Simulation summary

| Formula | Space group | System | Method | Result |
|---|---|---|---|---|
| Al2 As1 B4 N5 | R3 | - | PBEsol | effective mass of electrons 1.17 m₀ |
| MoPt2Au2 intermetallic | P-3m1 | uniaxial [1-100] strain of +2% | MACE-MPA-0 (machine-learned potential) | lowest ω_opt(Γ) (< 0 if imaginary) 23.78 cm-1 |